According to r²SCAN, Mg3Cu13 in P4mm, no. 99 has an occupation n_3d per Cu atom of 9.8 and a barycentre of the filled part of the Cu 3d band referenced to the Fermi energy of -3.10 eV. According to r²SCAN, Ni2InGa2 in P-3m1, no. 164 has a ΔH_f of -0.29 eV per atom. According to r²SCAN, BiSc2SbO8 in Cmmm, no. 65 has an electron density-of-states effective mass of 0.34 m_0, an effective density of states in the conduction band at 300 K of 5.1e+18 cm^-3, an energy offset of the second conduction band from the first of 3.63 eV, a hole effective mass m_p* of 1.9 m_0, a hole DOS effective mass of 1.8 m_0 and an effective valence band density of states (300 K) of 6.1e+19 cm^-3. At the r2SCAN+rVV10 level, MgGeBr4 in C2/m shows an in-plane electron mass of 0.36 m_0, an electron density-of-states effective mass of 0.67 m_0, an effective density of states in the conduction band at 300 K of 1.4e+19 cm^-3, an energy offset of the second conduction band from the first of 0.86 eV, a hole effective mass m_p* of 0.97 m_0 and a hole eff. mass (in-plane) of 0.84 m_0.